Simulation summary

- CH2C(C)C(CH)CH2(a) → CH2C(C)C(C)CH2(a) + H(a) on the Ru(10-15) facet: rev-vdW-DF2 (remark: not checked against measurements) reaction energy with each species adsorbed separately -0.43 eV
- ZnTe in F-43m, intrinsic stacking fault on (111), under 2% tensile biaxial strain in the plane: HSE06 on r2SCAN geometries (remark: not checked against measurements) fault energy per unit area 23.5 mJ/m²
- gaseous CoH(CO)3, name: tricarbonylhydridocobalt: binary-encounter-Bethe (BEB) theory on Hartree-Fock orbitals with an ωB97M-V threshold (remark: not checked against measurements; its ionization threshold is unsure; Hartree-Fock's electronic state may differ from DFT's) total electron-impact ionization cross section at 50 eV 9.58 Å², total electron-impact ionization cross section at 70 eV 10.9 Å², total electron-impact ionization cross section at 100 eV 11.4 Å², total electron-impact ionization cross section at 200 eV 10.2 Å², total electron-impact ionization cross section at 500 eV 6.69 Å², total electron-impact ionization cross section at 1000 eV 4.27 Å²
- Zn(H3SiO4)(H2O)5⁺ (aq), octahedral, singlet, ligand bound by 1 O, protonated at O ×3; ligand, in any protonation state: silicate: ωB97M-V/SMD//B3LYP-D4 with no outer waters IAO partial charge of Zn 1.57 e, IAO-derived net charge of bound H3SiO4 -0.78 e, mean IAO fragment charge per aquo ligand 0.04 e, IAO partial charge of the most positively charged hydrogen atom 0.432 e
- Mo (molybdenum) in Im-3m, Mo-site Zn at an edge dislocation with b ∥ ⟨100⟩, dislocation with b = ⟨100⟩ lying along ⟨011⟩ in the (011) slip plane, defect–image distance 8.9 Å along the line: PBEsol d_NN(Zn) at the dislocation core 2.52 Å, Löwdin charge on Zn at the dislocation core 1.07 e, core-centre distance of the minimum-energy site 1.6 Å, excess Voronoi volume of its most stable site in the clean dislocation core -6.2 %
- diamond cubic Si in Fd-3m, Au on Si's site next to In on Si's site, net spin 2 μB at charge 0 and 1 μB at charge -1: HSE06 (remark: the spin is unsure; such values missed their lab check) emission FWHM at 0 K for electron capture in charge state 0 0.10 eV, free-to-bound emission linewidth at 0 K (hole capture in charge state -1) 0.10 eV
- intermediate in the aqueous cleavage of the Si-N bond of SiCl(OH)2-NHSiH3 (a cluster model of nitride with leftover Cl) by F⁻, 3 further explicit waters, etchant at 1 mol/L, associative path; at this point: adduct: ωB97M-V/SMD//B3LYP-D4 Wiberg bond index of the Si–N bond to the leaving group 0.75, IAO partial charge of the central Si 1.79 e, IAO charge q(N) of the leaving atom -1.18 e, WBI of the newly formed Si–F bond 0.47
- gas-phase dissociative electron attachment e⁻ + AlMe2I → AlMe2 + I⁻: PBE0-D3(BJ)//ωB97X-D3(BJ) (remark: not checked against measurements) thermochemical threshold E_th(0 K) 0.74 eV
- one Sn atom on free-standing monolayer 1H-MoS2 with one S vacancy in the upper face, where it lands from below: r2SCAN+rVV10 Q_B(Sn) 1.08 e, site-projected moment of Sn (Hirshfeld scheme) 0.00 μB, total magnetisation 2 μB, nearest-neighbour Sn–S distance 2.57 Å, nearest-neighbour Sn–Mo distance 3.20 Å
- wurtzite gallium mononitride in P63mc, O(N), charge +1, atom: Ga with 3 N at 1.92 Å and 1 O at 2.03 Å, 2.0 Å from the defect: HSE06 ΔSCF on r2SCAN geometries (remark: such values missed their lab check, which had only other elements) Ga 2p core-level shift relative to the perfect crystal 0.93 eV
- the reaction Mo(CH3NCH2)* → Mo* + CH3NCH2* on Si-terminated Mo3Si(110): rev-vdW-DF2 d_TS(Mo-N), breaking bond 2.86 Å, absolute value of the transition-state imaginary frequency, frozen slab 80 1/cm, net adsorbate charge at the transition state from Bader analysis -0.73 e, zero-point vibrational energy correction to the forward reaction barrier -0.03 eV
- In-Ga-Zn oxide (amorphous, 4:1:1 metal atomic ratio), In atom (neighbours O at 2.13, 2.17, 2.17, 2.22, 2.24 and 2.38 Å; nearest metal Zn at 2.80 Å; 3.72 Å from the defect) at an O vacancy holding one H (charge 0; as H on metal; the missing O was bonded to 3 In and 1 Zn; nearest metals Zn at 1.6 Å, In at 2.1 Å, In at 2.2 Å, In at 3.6 Å and In at 3.6 Å): HSE06 on r2SCAN geometries (remark: not checked against measurements; a learned potential made the glass; this method's Ga and In couplings were 30 to 70% too small in two measured radicals; the isotropic part lacks core polarization; this form is never the stable one in HSE06) ¹¹⁵In isotropic hyperfine coupling constant 57.1 MHz, smallest-magnitude eigenvalue of the In-115 hyperfine matrix 54.5 MHz, middle eigenvalue of the In-115 hyperfine matrix (ordered by magnitude) 54.9 MHz, principal hyperfine parameter A_ii of ¹¹⁵In (largest in magnitude) 62.0 MHz
- O-covered Rh(100) at a coverage of 20.9 O atoms/nm², starting from the clean surface, reaction O(g) → O(surface), A = 1.15 nm² per surface cell: r2SCAN+rVV10 (remark: this method missed its lab check; a rebuilt layer, which a real surface needn't reach; its electronic state is in doubt; r2SCAN+rVV10's magnetism here may be an artefact; this coverage is unstable against its neighbours, or a lower structure was missed) mean energy change of the reaction on going from zero to this coverage -4.42 eV
- Cu (copper) in Fm-3m, Co substituting for Cu at an extrinsic stacking fault (ESF) on (111): r2SCAN cobalt Bader net charge at the nearest site to the fault plane 0.19 e, nearest-neighbour distance of Co at the site closest to the fault plane 2.53 Å, Bader charge on Co in the bulk-like region far from the fault 0.19 e, nearest-neighbor distance of Co far from the fault 2.531 Å, ΔV_rel at a site remote from the fault plane 0.5 Å^3
- gaseous [La(NMe2)3]2: PBE0-D3(BJ) permanent dipole moment 0.04 D, E(HOMO) -5.27 eV, theoretical ΔE_HOMO-LUMO 4.63 eV, zero-point correction 1263.8 kJ/mol, standard molar entropy S°_m(298 K) 882 J/(mol K), harmonic wavenumber of the most intense infrared absorption 2936 1/cm
- rearranged a-Si3N4 slab with NH2 and NH species, one impact of a neutral 25 eV Ar atom, incident along the normal, on a line that passes 1.32 Å from N 3.1 Å below the top and 1.86 Å from N 2.8 Å below the top, slab at 0 K, depths below the host's highest atom, negative above it: r2SCAN molecular dynamics (remark: one trajectory, not a mean; a learned potential made the glass) PE gain (t = 215.6 fs) 6.01 eV